tetragonal YMnFeGe2 (space group I-4m2, tetragonal), (100) facet, 7.8 Å slab by PBEsol -> surface formation energy 1.95 J m⁻²